Computed values

HSE06 predicts that InGaAlP3 in Pmm2, no. 25 has a computed minimum direct band gap of 2.055 eV.

PBE predicts that Sr3HfTi2O9 in P4/mmm, no. 123 (+2.25% shear strain between [100] and [001]) (remark: doubtful: the cell may not be fully relaxed) has a computed minimum direct band gap of 2.031 eV.